* KS in P63/mmc, started as NiAs type: PET-OMAD-S (machine-learned potential) relative total energy (P-62m phase taken as zero) 580.8 meV/atom
* Hg₃Cd₅S₇Se in P3m1, cell parameters taken from Hg₃Zn₅S₇Se: BEEF-vdW harmonic mean of the directional hole effective masses 0.242 m_0
* Cs₂SrTe₂O₈ in R-3m: MS0 formation energy from the elements -1.70 eV atom⁻¹
* In₃BN₂P₂ in P3m1, at 6 GPa: r2SCAN (V − V_0)/V_0 -5.045 %